DFT results

With r²SCAN, we obtain for La<sub>Sr</sub> (site 2 of 3) in Sr<sub>3</sub>ZrTiRuO<sub>9</sub> (space group P3m1, #156) (11.1% La substitution) an electronic DOS in a window of about ±0.4 eV centered on the Fermi energy of 0.177 states/eV per atom, an electron spin polarization in an energy window around E<sub>F</sub> of -98.69 %, a net spin magnetization integrated over the cell of 5 μ_B and a largest atomic spin magnetic moment of 0.968 μ_B.
Calculations on Nb<sub>3</sub>WSi<sub>8</sub> (space group Immm, #71) with r2SCAN+SOC yield an electronic DOS in a window of about ±0.4 eV centered on the Fermi energy of 0.262 states/eV per atom.
Calculations on neutral Mg<sub>i</sub> in Cd<sub>3</sub>MgSe<sub>4</sub> (space group R-3m, #166) (32-atom supercell) with optB86b-vdW yield an electronic DOS in a window of about ±0.4 eV centered on the Fermi energy of 0.089 states/eV per atom.
Calculations on Ta3CN2 (space group R32) with r²SCAN yield an electronic DOS in a window of about ±0.4 eV centered on the Fermi energy of 0.418 states/eV per atom, a maximum zone-centre vibrational frequency of the computational cell of 638.0 1/cm and a mixing enthalpy with respect to P-6m2 TaN and P-6m2 TaC of -27.11 meV atom⁻¹.
Calculations on Sn<sub>In</sub> in LaPd<sub>2</sub>In (space group P6<sub>3</sub>/mmc, #194) (1 of 8 replaced) with GGA-PBEsol yield an electronic DOS in a window of about ±0.4 eV centered on the Fermi energy of 0.540 states/eV per atom.
With PW91, we obtain for neutral La<sub>Y</sub> (next to 12 Al, 2 La and 2 Y) in LaY<sub>3</sub>Al<sub>8</sub> (space group P-4m2, #115) (24-atom supercell) an electronic DOS in a window of about ±0.4 eV centered on the Fermi energy of 0.525 states/eV per atom.
With r²SCAN, we obtain for As<sub>Sb</sub> in semi-Heusler copper manganese antimonide (1 of 8 replaced) (remark: not the ground state) an electronic DOS in a window of about ±0.4 eV centered on the Fermi energy of 0.305 states/eV per atom, an electron spin polarization in an energy window around E<sub>F</sub> of -3.61 %, a net spin magnetization integrated over the cell of 37.79 μ_B and a largest atomic spin magnetic moment of 4.284 μ_B.
Calculations on Ga substituting for Sn in alpha-SnO (space group P4/nmm) (1 in 16) with PBE+D3(BJ) yield an electronic DOS in a window of about ±0.4 eV centered on the Fermi energy of 0.096 states/eV per atom.
With GGA-PBE, we obtain for β′-AgZn (space group Pm-3m) (remark: doubtful) an electronic DOS in a window of about ±0.4 eV centered on the Fermi energy of 0.230 states/eV per atom.
Calculations on Te substituting for Sb (site 1 of 5) in In4GaSb5 (space group R3m) (20% Te) with GGA-PBE (remark: doubtful) yield an electronic DOS in a window of about ±0.4 eV centered on the Fermi energy of 0.272 states/eV per atom.
With GGA-PBEsol, we obtain for Cd<sub>6</sub>SnSb (space group P4/mmm, #123) an electronic DOS in a window of about ±0.4 eV centered on the Fermi energy of 0.398 states/eV per atom.
With GGA-PBEsol, we obtain for Cu3Se2 (space group Cm) an electronic DOS in a window of about ±0.4 eV centered on the Fermi energy of 0.568 states/eV per atom.
Calculations on neutral V<sub>Sb</sub> (next to 3 B and 1 Ga) in GaBSb<sub>2</sub> (space group R3m, #160) (28-atom supercell) with r²SCAN yield an electronic DOS in a window of about ±0.4 eV centered on the Fermi energy of 0.159 states/eV per atom.
With r²SCAN, we obtain for neutral V<sub>Sb</sub> in GeSb<sub>2</sub>Te<sub>4</sub> (GST-124) (space group R-3m, #166) (28-atom supercell) (remark: doubtful: the average over energy may be far from the value at the Fermi level itself, and can even change the other way) an electronic DOS in a window of about ±0.4 eV centered on the Fermi energy of 0.458 states/eV per atom.
With r2SCAN+rVV10, we obtain for TaMoS3Se (space group P3m1) an electronic DOS in a window of about ±0.4 eV centered on the Fermi energy of 0.341 states/eV per atom.
Calculations on Ga<sub>5</sub>N<sub>2</sub>PSbAs (space group Cm, #8) with optB88-vdW (remark: doubtful) yield an electronic DOS in a window of about ±0.4 eV centered on the Fermi energy of 0.093 states/eV per atom.